DFT results

| formula | symmetry | case | method | remark | result |
|---|---|---|---|---|---|
| monoclinic GeSiN$_2$O | No. 9 | (0 1 0) surface, 8.5 Å film | SevenNet-l3i5 (machine-learned potential) | - | γ$_{surf}$ 1.8 J/m² |
| monoclinic BiInSb$_2$Te$_6$ | No. 8 | 2D sheet, 1 layer | LDA | doubtful | calculated smallest direct gap 0.764 eV |